Calculated properties

HSE06 gives Tl2CdCl2F2 (space group I4/mmm) a theoretical energy band gap of 3.74 eV. HSE06 predicts that CuO₇Se₂V (space group P2₁/c, monoclinic) has a theoretical energy band gap of 2.90 eV. HSE06 predicts that Ag₂Br₆HgSr (space group R3, rhombohedral) has a theoretical energy band gap of 2.13 eV. HSE06 predicts that AgF₆RhSr (space group P312, trigonal) has a theoretical energy band gap of 4.28 eV. HSE06 gives CsEuO₂ (space group P6₃/mmc, hexagonal) a theoretical energy band gap of 3.11 eV. HSE06 gives Al(SH)S (space group Pm) a theoretical energy band gap of 4.64 eV. HSE06 predicts that CoF₃ (space group I4/mcm, tetragonal) has a theoretical energy band gap of 4.16 eV. HSE06 predicts that BiCa₂K₂P (space group P4mm, tetragonal) has a theoretical energy band gap of 1.66 eV. HSE06 gives CsGdP4O12 (space group P21/c) a theoretical energy band gap of 7.57 eV. r2SCAN gives Cu₆MgY₁₂ (space group Im-3, cubic) a theoretical energy band gap of 0.00 eV. HSE06 predicts that Cs₃NdPm₂Te₆ (space group C2/m, monoclinic) (remark: 4f levels left out) has a theoretical energy band gap of 1.87 eV. HSE06 predicts that F₅Li₃Mn (space group P-1, triclinic) has a theoretical energy band gap of 5.76 eV. r2SCAN gives ordered Au₇In₀.₅Al₀.₅ (space group Amm2, orthorhombic) a theoretical energy band gap of 0.00 eV. r2SCAN gives CdK₂O₇P₂ (space group C2/c, monoclinic) a theoretical energy band gap of 4.76 eV. HSE06 predicts that AsBa₃Ge (space group P2₁/m, monoclinic) has a theoretical energy band gap of 0.00 eV. HSE06 predicts that C₁₄H₁₄CdN₄S₂ (space group P2₁/c, monoclinic) has a theoretical energy band gap of 4.67 eV. HSE06 predicts that Mn₆NaO₂₄P₇ (space group P2₁/m, monoclinic) has a theoretical energy band gap of 5.01 eV. HSE06 gives F₆InU (space group Fm-3m, cubic) a theoretical energy band gap of 3.14 eV. r2SCAN predicts that RhRu₂Zr₃ (space group P4/mmm, tetragonal) has a theoretical energy band gap of 0.00 eV. HSE06 predicts that Br₄SbTl (space group C2/c, monoclinic) has a theoretical energy band gap of 2.93 eV. r2SCAN gives Co₂IrSc₆ (space group Immm, orthorhombic) a theoretical energy band gap of 0.00 eV. HSE06 gives La₆O₁₂Pu (space group R-3, rhombohedral) a theoretical energy band gap of 2.75 eV. r²SCAN+U+rVV10 gives Cl₂I₄K₂Mo (space group C2/m, monoclinic) a theoretical energy band gap of 0.24 eV. HSE06 gives CaCoF₄ (space group I4/mcm, tetragonal) a theoretical energy band gap of 5.32 eV.